Calculated properties

Formula, Space group, System, experimental value, Method, Remark, Result
face-centered cubic Ru, -, "(110) slab, 16.0 Å slab", -, LDA, doubtful: it includes the strain energy of another functional's geometry, surface energy 3.33 J/m2
Tl3ClBr2, "C2/m, #12", -, -, LAK, -, calculated largest Eg near the Fermi energy 2.638 eV; calculated E_LUMO − E_HOMO 2.638 eV
AlCuCoTa, "P4mm, #99", -, -, GGA-PBEsol, without LO-TO splitting, top zone-centre optical mode 326 cm⁻¹
monoclinic RuP4, -, "(010) slab, 4.7 Å slab", "bulk RuP4 (r, CdP4 type, P21/c): band gap 0.38 eV (powder, 300 to 500 K, thermal gap, twice the resistivity activation energy, resistivity vs temperature)", GGA-PBEsol, -, calculated E_gap 0.25 eV
ordered ZnS0.25Te0.75, "Cm, #8", -, -, HSE, -, onset of the high-absorption region (α ≥ 10/μm) 3.402 eV; reflectivity at 589 nm 24.60 %; optical constant n at 589 nm 2.963; imaginary refractive index (589 nm) 0.117; optical constant n at 193 nm 1.948; imaginary refractive index (193 nm) 2.800
Zn2Pt7, "P-31m, #162", -, -, HSE, -, K0 238 GPa
Ga3Nb2Ti, "P2/m, #10", -, -, r²SCAN, -, atomic volume 16.0 Å^3/atom
Al4GaIn2P7, "Imm2, #44", -, -, HISS, -, calculated largest Eg near the Fermi energy 2.289 eV; calculated E_LUMO − E_HOMO 2.289 eV
MoSc3O6, "R-3, #148", "Hf incorporated on the Sc sublattice, 1 in every 12 substituted", -, DD-RSH-CAM, -, calculated largest Eg near the Fermi energy 2.174 eV; calculated E_LUMO − E_HOMO 2.174 eV; net μ_spin per cell 11 Bohr magnetons; maximum site-projected spin moment 1.977 Bohr magnetons
Zn5Ag4, -, "(100)-oriented film, around 8 Å thick, {110} surface in the parent cubic setting, substitutional Mg on the outermost Ag sites", -, r²SCAN, doubtful, density of states N(E) averaged over approximately EF ± 0.2 eV 0.320 states/eV per atom
YFrO2, "P63/mmc, #194", -, -, PET-MAD-S 1.6 (machine-learned potential), -, K0 92 GPa
Au2Sr2Sb, "P4/mbm, #127", -, -, HSEsol+SOC, -, density of states N(E) averaged over approximately EF ± 0.4 eV 0.348 states/eV per atom
PdWNb6, "I4/mmm, #139", "Mo incorporated on the Nb sublattice (next to 12 Nb, 1 Pd and 1 W), 1 in every 24 substituted", -, PET-MAD-S 1.6 (machine-learned potential), -, energy of substitution -0.21 eV
NiZrSi, "I4/mmm, #139", -, -, PET-OMat-S (machine-learned potential), -, K0 157 GPa
Au2Mo, "Cmcm, #63", -, -, PBEsol+DMFT, -, calculated E_gap 0.00 eV
Ti3SiO8, "Cm, #8", -, -, HSEsol, -, calculated largest Eg near the Fermi energy 4.295 eV; calculated E_LUMO − E_HOMO 4.295 eV
Ge5Si, "R32, #155", "Sn incorporated on the Si sublattice, 1 in every 8 substituted", -, PET-MAD-S 1.6 (machine-learned potential), -, energy of substitution 0.32 eV
PtSbSe, "P3m1, #156", "(11-20) slab, 11.7 Å slab", -, r²SCAN, -, surface energy 0.75 J/m2
Ga2AgSc2, "C2/m, #12", -, -, r2SCAN+SOC, doubtful: it includes the strain energy of another functional's geometry, formation enthalpy -0.55 eV atom⁻¹
W3B2, "P4/mbm, #127", -, -, PET-MAD-S 1.6 (machine-learned potential), -, Hill-averaged shear modulus GH 158.5 GPa; Young's modulus (Voigt–Reuss–Hill average) 399.5 GPa; elastic stiffness coefficient c11 473.3 GPa; elastic stiffness coefficient c12 169.0 GPa; elastic stiffness coefficient c13 187.7 GPa; elastic stiffness coefficient c33 466.8 GPa
FeReP, "Pnma, #62", "(010) slab, 3.7 Å slab", -, HSE, -, net spin moment 1.26 μB per atom
W2Cr2CN3, P-6m2, "Mo substituting for W, 12.5% Mo", -, BEEF-vdW, -, density of states N(E) averaged over approximately EF ± 0.4 eV 0.586 states/eV per atom
Ca4AgPd3Zn2, C2, -, -, PET-OMat-S (machine-learned potential), -, "Hill-averaged shear modulus GH 22.01 GPa; Young's modulus (Voigt–Reuss–Hill average) 58.08 GPa; highest Γ-point phonon frequency of the simulation cell 196.4 cm⁻¹; energy of mixing ΔE_mix (reference states: Ca2Pd2Zn and Ca2Ag2Zn, both in space group Immm) 2.807 meV per atom; Poisson's ratio (Hill) 0.320; longitudinal sound speed in the polycrystalline material 3.953 km s⁻¹"
BeCu2Cl4, I-42m, "neutral Cl vacancy, 35-atom cell, from the pure elements", -, MACE-MPA-0 (machine-learned potential), -, formation energy E_f 3.14 eV
Zn2HgMgSe2S2, "Cm, #8", -, -, r²SCAN, -, K0 60 GPa
PdRh2, "P-3m1, #164", "(0001) slab, 13.2 Å slab", -, WC, -, work function Φ 5.40 eV
MgPb3S4, C2/m, "Sb substituting for Mg, 1 in 6", -, LDA, doubtful: it includes the strain energy of another functional's geometry, energy of substitution 2.87 eV
Al2Te5, "I4/m, #87", -, -, mTASK, -, hole conductivity effective mass (directional harmonic mean) 0.534 m₀
MnFeAl, P4/nmm, "(100) surface, 7.0 Å film", -, PET-OMat-S (machine-learned potential), -, surface energy 2.44 J/m2
TiSrSb2, "R-3m, #166", "(11-20) slab, 6.2 Å slab", -, GGA-PBEsol, -, density of states N(E) averaged over approximately EF ± 0.2 eV 0.940 states/eV per atom
ordered PtSe1.8Te0.2, "P1, #1", "Nb incorporated on the Pt sublattice (site 5 of 5), 1 in every 10 substituted", -, r2SCAN-L, doubtful: it includes the strain energy of another functional's geometry, energy of substitution -0.71 eV
TlHgYMg, "F-43m, #216", "(110) slab, 7.6 Å slab", -, r²SCAN, -, work function Φ 3.90 eV